Computed values

DFT (PBE) gives ordered IrGe<sub>0.125</sub>Si<sub>0.875</sub> (R3) a heat of formation of -0.52 eV/atom.
DFT (PBEsol) gives Al2 Si1 (P-3m1) a heat of formation of 0.12 eV/atom.
rev-vdW-DF2 predicts that W4SSe6Te (Cm) has a heat of formation of -0.53 eV/atom.
PBE+U predicts that Fe1 O8 Rb3 V2 (P-3m1) has a heat of formation of -2.25 eV/atom.
r2SCAN meta-GGA gives CaMgGe (F-43m) a heat of formation of -0.58 eV/atom.
LAK gives ordered Hf<sub>0.5</sub>Zr<sub>0.5</sub>N (P4/mmm) a heat of formation of -1.81 eV/atom.
PBE+D3(BJ) gives Re1 S1 Te1 (P3m1) a heat of formation of -0.07 eV/atom.
revTPSS predicts that Hf1 Si4 Ta2 Ti1 (Pmm2) (remark: doubtful: it includes the strain energy of another functional's geometry) has a heat of formation of -0.46 eV/atom.
DFT (PBEsol) predicts that Ni2 Sr1 Ti1 Zn1 (Amm2) has a heat of formation of 0.01 eV/atom.
MACE-MPA-0 (machine-learned potential) predicts that KAlH4 (I-4m2) has a heat of formation of -0.22 eV/atom. When KAlH4 (Pnma) is measured, the formation enthalpy is -183.7 kJ/mol (single crystal, 298 K).
PBE+D3(BJ) gives Br4 Cu1 In1 (P2/m) a heat of formation of -0.78 eV/atom.
r2SCAN meta-GGA predicts that tetragonal PbTiO<sub>3</sub> (P4mm) has a heat of formation of -2.55 eV/atom. When it is measured, the formation enthalpy is -1145.2 kJ/mol (tetragonal, 298 K).
PET-OMat-S+D3(BJ) (machine-learned potential) gives Cd3 Se1 Te2 (P3m1) a heat of formation of -0.41 eV/atom.
DFT (PBE) gives Cu10 Mn1 Pr1 (Cmmm) a heat of formation of -0.04 eV/atom.
PET-OMAD-S (machine-learned potential) predicts that B2 In4 P3 Sb3 (P3m1) has a heat of formation of 0.12 eV/atom.
DFT (PBEsol) predicts that C2 Hf1 Si1 (P3m1) has a heat of formation of -0.07 eV/atom.